Calculated properties

With r2SCAN+rVV10, we obtain for triclinic Tl3SiTe3 (P-1, #2) a shear modulus of 8 GPa and a Young's modulus of 21 GPa.